Computed values

formula; symmetry; case; functional; remark; result
Pb₆SSe₅; #10; In substituting for Pb (site 2 of 4), 16.7% In; PBEsol; -; computed E_gap (HOMO-LUMO) 0.000 eV
Zn₄RbAs₃; #123; Si substituting for As (8-fold site), 1 in 12; r2SCAN; -; computed E_gap (HOMO-LUMO) 0.000 eV
WMoS4; P-6m2; neutral Mo interstitial, under -3% of biaxial strain in the (0001) plane, 24-atom cell; PBE0; -; computed E_gap (HOMO-LUMO) 0.000 eV
ordered Ge₀.₈₁₂₅Si₀.₁₈₇₅; #8; neutral Ge vacancy (site 1 of 10), 32-atom cell; PBEsol; -; computed E_gap (HOMO-LUMO) 0.000 eV
WMoTe4; P-3m1; Bi substituting for Mo, 16.7% Bi; LDA; -; computed E_gap (HOMO-LUMO) 0.000 eV
Hg₂Cd₄STe₅; #156; neutral Cd vacancy (site 4 of 4), 36-atom cell; WC; -; computed E_gap (HOMO-LUMO) 0.000 eV
V₃Al₃N₈; #146; -; LDA; -; computed E_gap (HOMO-LUMO) 0.188 eV
In3PAsSb; Pm; neutral In-on-As antisite (site 1 of 2), 24-atom cell; LDA; -; computed E_gap (HOMO-LUMO) 0.000 eV
ordered Mg₀.₂₅Cd₀.₂₅Hg₀.₅Se; #25; Bi substituting for Se (next to 2 Cd and 2 Hg), 1 in 16; r2SCAN; -; "computed E_gap (HOMO-LUMO) 0.000 eV; computed largest spacing between adjacent energy levels near the Fermi level 0.210 eV"
In₃Sc₆Y₆Si₂N₁₃; #1; far pair; LDA; -; computed E_gap (HOMO-LUMO) 0.000 eV
RuAsP; #31; Re substituting for Ru, 1 in 8; LDA; -; computed E_gap (HOMO-LUMO) 0.000 eV
In₆NP₅; #3; neutral In vacancy (next to 1 N), 24-atom cell; AM05; doubtful: the moment doesn't fit the electron count, so bands are partly filled on this k-mesh; computed E_gap (HOMO-LUMO) 0.000 eV